First-principles data

With r²SCAN+rVV10, we obtain for Gd/Ta co-substituted rutile TiO<sub>2</sub> (1 Gd and 1 Ta per 8 f.u., each replacing one Ti) (space group P1, lowest-energy configuration sampled, fully relaxed at zero pressure, a ≤ b in the parent rutile frame) (remark: not checked against measurements; undoped rutile TiO2 comes out much too soft; includes local shifts around the defects) a mean polar displacement of Ti along a of 0.058 Å, a mean polar displacement of Ti along b of 0.016 Å and a mean polar displacement of Ti along c of 0.014 Å.
Calculations on the bond scission of adsorbed CO<sub>2</sub> that gives CO* and O* on iridium (111) with optB88-vdW//rev-vdW-DF2 (remark: not checked against measurements) yield a reaction energy (each species adsorbed separately) of -0.75 eV.
Calculations on gaseous SiH2(tBu)⁻ (singlet, anion of: (tert-butyl)dihydridosilicon) with ωB97X-D3(BJ) yield a Si-H distance (center to ligand) of 1.545 Å, a Si-C distance (center to ligand) of 1.975 Å, a C-Si-H angle of 97 degrees and a H-Si-H angle of 95 degrees.
Calculations on the B interstitial (B<sub>i</sub>) in 4H-silicon carbide (4H polytype, charge +3, C3v symmetry, local vibrational mode: the 2nd highest of 2, 2-fold degenerate, in a phonon gap) with r²SCAN yield a share of the mode's kinetic energy (on the defect's B) of 0.24, a share of the mode's kinetic energy (on a Si 2.31 Å from the defect's B, the highest in share of 5 such) of 0.05, a share of the mode's kinetic energy (on a Si 2.31 Å from the defect's B, the 2nd highest in share of 5 such) of 0.05, a share of the mode's kinetic energy (on a Si 2.30 Å from the defect's B) of 0.05, a share of the mode's kinetic energy (on a C 1.74 Å from the defect's B, the higher in share of 2 such) of 0.05 and a share of the mode's kinetic energy (on a C 1.75 Å from the defect's B) of 0.05.
Calculations on an O atom (of a hydroxyl; neighbours Zn at 2.11 Å (which has 4 O), In at 2.22 Å (4 O), In at 2.26 Å (7 O); H at 0.967 Å; 0.97 Å from the defect) at interstitial H (charge -1; as a hydroxyl; nearest metals Ga at 2.4 Å, In at 2.5 Å, In at 2.6 Å, Zn at 2.7 Å and In at 3.0 Å) in amorphous 2:1:1 indium-gallium-zinc oxide with r²SCAN (remark: not checked against measurements; a learned potential made the glass; it may ionize in a larger cell; metals trap two of the electrons, and in HSE06 such forms are almost never as stable as charge +1; without the cell's charged background, about 0.2 eV higher per unit of positive charge; with the core hole its sign may differ) yield an initial-state O 1s binding-energy shift (relative to its element's mean in the defect-free film) of 0.14 eV and an initial-state O 1s binding-energy shift (relative to the same atom without the defect) of 0.49 eV.
Calculations on the silver impurity at a Σ13 (320)/[001] symmetric tilt grain boundary in face-centered cubic copper (number of solute atoms per unit GB area = 1.45 nm⁻²) with PBEsol (remark: the same calculation in r2SCAN missed its lab check) yield a segregation energy from its most stable site in bulk Cu (negative if bound) (most stable site) of -0.65 eV.
With RPBE, we obtain for the O-doped Σ7 (321)[-111] symmetric tilt grain boundary of fcc Rh (number of solute atoms per unit GB area = 1.23 nm⁻²) (remark: the same calculation in r2SCAN missed its lab check) a segregation energy from its most stable site in bulk Rh (negative if bound) (most stable site) of -0.94 eV.
Calculations on the bond scission of adsorbed CHCHCHC that gives CCHCHC* and H* on molybdenum (110) with r²SCAN+rVV10//rev-vdW-DF2 (remark: not checked against measurements) yield a reaction energy (each species adsorbed separately) of -0.38 eV.